r2SCAN shifted to the HSE06 gap gives PuBO₃ (#11) a principal refractive index at 589 nm (axis inclined 17° to c) of 1.86, a n_b(589 nm) of 1.94 and a refractive index for 589 nm light polarised at an angle of 33° to the a-axis of 1.98.
DFT-r2SCAN gives NiZn3 (I4/mmm) a Re(ε) at 633 nm of 0.46 and an imaginary part of the dielectric function at 633 nm of 16.
r2SCAN+U+rVV10 gives TlVI4 (P-1) an electron effective mass m* of 1.30 mₑ.
r2SCAN shifted to the HSE06 gap gives Rb₂BaTa₂O₇ (#139) a photon energy at which the direct absorption coefficient reaches 1 μm⁻¹ of 4.70 eV, a calculated absorption threshold measured from the band-gap energy of 1.11 eV, a photon energy at which the direct absorption coefficient reaches 10 μm⁻¹ of 4.87 eV, an optical absorption coefficient for vertical transitions at a wavelength of 589 nm of 0.00 per μm and an ideal PCE at 0.5 μm absorber thickness (direct transitions only) of 0.0 %.